ωB97X-D3(BJ) predicts that gaseous CHFCl2⁺ (doublet, cation of: dichlorofluoromethane) has a F–C–H interatomic angle of 115 deg. rev-vdW-DF2//r2SCAN+rVV10 predicts that the reaction Co(C2H5)* + Cl* → Co vacancy + CoCl(C2H5)(g) at a top Co atom (originally bonded to 5 Cl) on CoCl$_2$(10$\bar{1}$4) surface (surface unit cell of 1.49 nm²) (remark: not checked against measurements; another spin state is close in energy; its electronic state is in doubt) has a desorption energy (E$_{des}$) of the etch product of 2.63 eV. HSE06 on r2SCAN geometries predicts that Cl interstitial at the Lomer dislocation in Si (Fd$\bar{3}$m) (Burgers vector 1/2⟨110⟩, line along ⟨110⟩, glide plane (001), core structure: 5/7 ring, one defect per 15.4 Å of line) (remark: the same calculation in r2SCAN missed its lab check; the crystal between the cell's cores is strongly sheared) has a dislocation binding energy for a Fermi level 0.23 eV above the valence band maximum, positive if attractive of 2.59 eV and a dislocation binding energy for a Fermi level 0.93 eV above the valence band maximum, positive if attractive of 2.59 eV. r2SCAN ΔSCF gives an O atom (of a hydroxyl; neighbours Zn at 2.02 Å (which has 4 O), In at 2.19 Å (6 O); H at 0.993 Å; 0.99 Å from the defect) at interstitial H (charge -1; as a hydroxyl; nearest metals Zn at 2.5 Å, Zn at 2.5 Å, Zn at 2.6 Å, In at 2.6 Å and In at 2.6 Å) in amorphous In-Zn oxide (In:Zn = 1:1) (remark: a learned potential made the glass; metals trap two of the electrons, and in HSE06 such forms are almost never as stable as charge +1; without the cell's charged background, about 0.2 eV higher per unit of positive charge) a core-electron binding energy shift ΔCEBE of O 1s from the O mean in the defect-free film of 0.44 eV. RPBE on r2SCAN geometries predicts that shear displacement of 1/6[11$\bar{2}$] across the (111) slip plane in Ir$_3$Ta (Pm$\bar{3}$m) (d = 2.25 Å between the atomic planes on either side of the cut) (remark: not checked against measurements) has an unstable stacking fault energy γ$_{usf}$ with relaxation only normal to the slip plane of 889 mJ/m² and a GSFE at full slip (normal relaxation only) of 847 mJ/m². harmonic transition-state theory on optB88-vdW//rev-vdW-DF2 predicts that the reaction Ru(EtCp)2* → Ru(cyclo[C(CHCH3)CHCHCHCH])(EtCp)* + H* on Ru(0001) precovered with 10.1 H per nm² (1.59 nm² surface supercell) (remark: the same calculation in rev-vdW-DF2 missed its lab check on clean surfaces' barriers; the search may have missed a lower arrangement of the layer; any barrier to entering the layer is left out; may be too fast, as any rise to the separated fragments isn't counted) has a log10 of the reactive sticking coefficient at 300 °C, neglecting site blocking by the layer of 0.0. DD-PBE0 on HSE06 geometries gives an oxygen vacancy adjacent to carbon substituting for oxygen in o-HfO$_2$ (Pca2$_1$) (charge -1, spin 1/2, on the O site with 3 Hf at a mean 2.10 Å and the O site with 4 Hf at a mean 2.18 Å, about C1 symmetry, nucleus: O with 3 Hf at 2.05 to 2.17 Å, 3.74 Å from the atom with the most spin) (remark: this charge is never the stable one; the electron may be partly the host's own) a ¹⁷O isotropic hyperfine coupling constant of -9.01 MHz, an A$_{dip}$(¹⁷O) (A∥ = A$_{iso}$ + 2A_dip) of -2.64 MHz, a ¹⁷O C$_Q$ of 1.63 MHz and a net unpaired spin inside the atomic Voronoi polyhedron of 0.041 electrons. LAK on r2SCAN geometries gives an O atom (bonded to 2 In and 1 Ga at 1.86 to 2.20 Å) in non-crystalline InGaZnO$_4$ (non-defective cell, melt-quench realization 8) (remark: such values missed their lab check; a learned potential made the glass) a ¹⁷O C_Q of 4.39 MHz. ωB97M-V//ωB97X-D3(BJ) predicts that the gas-phase dissociative electron attachment e⁻ + CHFClBr → CHClBr⁻ + F (remark: not checked against measurements) has a thermodynamic threshold (T = 0 K) of 3.11 eV. DFT (r2SCAN) predicts that sigma-9 (221)[1$\bar{1}$0] symmetric tilt grain boundary in bcc Mo containing Si (interstitial site of lowest energy, 1 impurity atom per 0.89 nm²) (remark: this method missed its lab check) has an impurity segregation energy with respect to the substitutional position in bulk Mo (negative = attractive) of -1.22 eV. ωB97M-V/SMD//B3LYP-D4 predicts that the intermediate in the aqueous oxidation of the Si-C bond of Si(OH)3-CH2SiH3 (a cluster model of SiC or SiCO) by peracetic acid (3 further explicit waters, etchant at 1 mol/L, multistep oxidation; at this point: adduct) has a bond order (Wiberg) of the Si–C linkage to the departing fragment of 0.75, a q$_{IAO}$(central Si) of 1.77 e and a charge of the departing C atom in the intrinsic atomic orbital basis of -1.11 e. ωB97M-V//ωB97X-D3(BJ) predicts that the gas-phase reaction SiCl(CH3)3 + SiH(OSiH3)3 → Si(CH3)3(Si(OSiH3)3) + HCl (second reactant: a molecular model of a hydride; surface modeled: silica) (remark: not checked against measurements) has a singlet TS enthalpy relative to isolated reactants (T = 298 K) of 233.9 kJ mol⁻¹. r2SCAN-D4//ωB97X-D3(BJ) gives the gas-phase protolysis Zn(C2H5)2 + N2H4 → Zn(NH2NH)(C2H5) + C2H6 a 298 K reaction enthalpy of -48.7 kJ mol⁻¹. optB88-vdW//rev-vdW-DF2 gives the splitting of surface-bound SiH into hydrogen and silicon adatoms on the (111) face of rhodium already carrying 7.9 CO per square nanometer (1.01 nm² surface supercell) (remark: the same calculation in rev-vdW-DF2 missed its lab check on clean surfaces' barriers; the barrier may be too high, as the path starts above the reactants' lowest state) an E$_{TS}$ − E$_{IS}$, with the adsorbed reactant as initial state of 0.55 eV and a reverse reaction barrier with respect to separately adsorbed products of 0.41 eV. binary-encounter-Bethe (BEB) theory on Hartree-Fock orbitals with an ωB97M-V threshold gives gaseous MoO2Cl2(NMe3) (name: dichlorodioxo(trimethylamine)molybdenum) (remark: not checked against measurements; Hartree-Fock's electronic state may differ from DFT's) a σ$_{ion}$ (total, electron impact, 12 eV) of 0.184 Å², a σ$_{ion}$ (total, electron impact, 15 eV) of 1.56 Å², a σ$_{ion}$ (total, electron impact, 20 eV) of 5.98 Å², a σ$_{ion}$ (total, electron impact, 30 eV) of 13.1 Å², a σ$_{ion}$ (total, electron impact, 50 eV) of 19.6 Å² and a σ$_{ion}$ (total, electron impact, 70 eV) of 21.4 Å². r2SCAN-D4//ωB97X-D3(BJ) predicts that the gas-phase dissociation CuCp(PMe3) → Cu(PMe3) + Cp (remark: not checked against measurements) has a 0 K bond dissociation energy of 3.69 eV. hybrid DFT (HSE06) gives an N vacancy near the Si$_3$N$_4$-on-Si(001) interface after F addition to the defect (distance from interface 1 into the Si: 0.1 Å) (remark: one site in one model; this method missed its lab check) an isotropic Si-29 hyperfine coupling constant of the atom with the largest spin density, charge state +1 of -121.7 MHz. PBEsol on r2SCAN+rVV10 geometries predicts that a capacitor at V = 0 (film: wurtzite GaN (0001), both electrodes: TaN (111) with N termination) (thickness 8 cation planes, B1-TaN strained in plane to the ferroelectric, atomically sharp interfaces, monodomain) (remark: the same calculation in HSE06 missed its lab check; an electrode reconstructed; in GaN, electron barriers came out too high and hole barriers too low) has an electron SBH at the interface on the tail side of the polarization vector of 0.93 eV, a Φ$_n$ (P pointing toward the interface) of 0.65 eV, a p-type Schottky barrier with polarisation pointing away from the interface of 0.99 eV and a hole SBH at the interface on the head side of the polarization vector of 1.27 eV. r2SCAN+SOC + Boltzmann transport with a constant mean free path predicts that YNiIn$_2$ (Cmcm) (r²SCAN meta-GGA geometry, axes labelled b, c, a from longest to shortest) (remark: the same calculation in r2SCAN missed its lab check) has a 295 K ordinary Hall coeff. (low field, B along a, − for electrons, + for holes) of 2.20 ×10⁻¹⁰ m³/C, an ordinary Hall coefficient R$_0$ at 295 K in a weak field parallel to b (negative for electron-like carriers) of 5.49 ×10⁻¹⁰ m³/C, an initial slope dρ_H/dB of the ordinary Hall resistivity at 295 K for B ∥ c (negative if electron-like) of 3.17 ×10⁻¹⁰ m³/C and a directional mean of the ordinary Hall coefficient for ω$_{cτ}$ ≪ 1 at 295 K (R$_H$ < 0 for electrons) of 3.62 ×10⁻¹⁰ m³/C. r2SCAN+rVV10 gives rutile TiO$_2$–HfO$_2$ with (110) superlattice ordering (1/3 cation-plane stacking, zero stress, Pm symmetry, ideal rutile axes a ≤ b) (remark: not checked against measurements; undoped rutile TiO2 comes out much too soft) a polar displacement parallel to a averaged over titanium sites of 0.129 Å, a site-averaged Ti polar displacement δ$_b$ of 0.129 Å and a mean Ti polar displacement along the c axis of 0.038 Å. r2SCAN ΔSCF gives an O atom (neighbours Ga at 1.82 Å (which has 4 O), Ga at 1.88 Å (5 O), Ga at 1.97 Å (6 O)) in non-crystalline Ga$_2$O$_3$ (non-defective cell, melt-quench realization 2) (remark: not checked against measurements; a learned potential made the glass) a core-electron binding energy shift ΔCEBE of O 1s from the O mean in the defect-free film of 0.18 eV. DFT (r2SCAN) gives a Si dangling bond (backed by two O and one Si) with added OH near the interface of SiO2 on Si(110) (at a depth of 1.4 Å in amorphous SiO$_2$ from interface 1) (remark: one site in one model; the site was built around H, so may be tight; a lower structure may be missing; not checked against measurements) an OH binding energy (positive = bound) vs. the free radical, charge state 0 before and after of 5.52 eV, a binding energy (positive if bound) relative to a free OH radical (Fermi level at the VBM of Si) of 5.23 eV, a binding energy (positive if bound) relative to a free OH radical (Fermi level at mid-gap of Si) of 5.52 eV and a binding energy (positive if bound) relative to a free OH radical (Fermi level at the CBM of Si) of 5.52 eV. DFT-PBEsol gives layered hexagonal phase of Al$_{0.75}$Sc$_{0.25}$N with silicon on 6.25% of the cation sites and a compensating cation-vacancy concentration of 2.08% of those sites, constrained to stay flat (fully relaxed Al$_{32}$Sc$_{12}$Si$_3$N$_{48}$ supercell, one special quasi-random structure) (remark: not checked against measurements) an energy difference from the wurtzite phase, E − E$_{wurtzite}$ of 97.6 meV per formula unit. CCSD(T)//ωB97X-D3(BJ) predicts that the gas-phase dissociation GaMe2(vinyl) → GaMe(vinyl) + CH3 (remark: not checked against measurements) has a 0 K bond dissociation energy of 3.30 eV. r2SCAN-D4//PBE0-D3(BJ) gives the gas-phase reaction GeMe3(CF3) → GeMe2(CF3) + Me a bond strength as the dissociation enthalpy at T = 298 K of 315.7 kJ mol⁻¹. r2SCAN on r2SCAN+rVV10 geometries predicts that a freestanding (010)-oriented monoclinic ZrO$_2$ (P21/c) thin film with a thickness of 12 cation layers (bare surfaces) (remark: not checked against measurements) has a surface energy σ (mean of both faces) of 1.41 J/m^2, a relative energy with the bulk monoclinic (P21/c) phase set to zero of 196.5 meV per cation and an absolute electrostatic potential energy difference between the vacuum regions on either side of the slab of 0.00 eV. optB88-vdW//rev-vdW-DF2 predicts that H2 adsorbed on Si-terminated TiSi(210) (axes b < c < a) (remark: the same calculation in rev-vdW-DF2 missed its lab check) has a chemisorption or physisorption energy (negative if bound) of -0.36 eV. r2SCAN+rVV10 gives m-HfO$_2$ (space group P21/c) with substitutional Y at 12.5% of cation sites and F at 6.25% of anion sites (fully relaxed Hf$_{28}$Y$_4$O$_{60}$F$_4$ supercell, one special quasi-random structure) (remark: not checked against measurements) an energy referenced to the polar Pca21 structure of -35.5 meV per formula unit. rev-vdW-DF2 predicts that TiI* dissociation to Ti* and I* on the Al-terminated Al$_3$Ti(110) surface (remark: this method missed its lab check) has an E$_{TS}$ − E$_{IS}$, with the adsorbed reactant as initial state of 0.85 eV. transition-state theory on r2SCAN+rVV10 predicts that the reaction [C5H13O2Si]* + Ru(chd)(CO)3 → [C5H13O2Si]Ru(chd)(CO)2* + CO (Ru(chd)(CO)3 = tricarbonyl(1,3-cyclohexadiene)ruthenium) at a full inhibitor layer of trimethoxy(propyl)silane (bound by Si(nPr)(OMe)3 + H* → SiC5H13O2* + CH4O; 2.8 per nm²) on a-SiO$_2$ with an OH site density of 4.1 sites/nm² (A = 1.45 nm², P = 10 Pa) (remark: not checked against measurements; an unconfirmed saddle; one patch of a glass that a learned potential made; the slab has a lower form; with estimated vibrations) has a log10 of the net turnover frequency in s⁻¹ at 150 °C, neglecting competing reactions of -17.8, a log10 of the net turnover frequency in s⁻¹ at 250 °C, neglecting competing reactions of -14.5 and a log10 of the net turnover frequency in s⁻¹ at 350 °C, neglecting competing reactions of -12.2. r2SCAN+rVV10 predicts that layered hexagonal AlN, held flat (pinned to the wurtzite polymorph's (0001) surface mesh, biaxial in-plane strain of +1%) (remark: not checked against measurements) has a lattice parameter a of 3.135 Å and a lattice parameter c of 4.338 Å. LC-ωPBE-D3(BJ)/SMD//B3LYP-D4 predicts that the aqueous cleavage of the Hf-O bond of Hf(OH)3-OSi(OH)3 (a cluster model of a silicate of Hf) by H3PO4 (3 further explicit waters, etchant at 1 mol/L, an alternative to the lowest path found, a path on which the metal first binds the new group) (remark: this method missed its lab check; the metal has fewer neighbors than in many solids, so may react far more easily than its film; the metal may hold too few waters; ωB97M-V's barriers on metals are below measured ones; forms with a further bridge, which can be much lower, were left out) has a Gibbs free energy barrier at 25 °C (largest rise from the reactants or any preceding minimum) of 60.1 kJ mol⁻¹.